amorphous SiO2 surface with an OH density of 4.1 nm⁻², Mo(CO)6 adsorbed on a full inhibitor layer of pivalic acid (bound by tBuCOOH + OH* → C5H9O2* + H2O; 2.8 per nm²), 1.45 nm² cell by HSE06-D3(BJ)//r2SCAN+rVV10 (remark: not checked against measurements; one patch of a glass that a learned potential made; the slab has a lower form) → molecular adsorption energy (negative if bound) -0.57 eV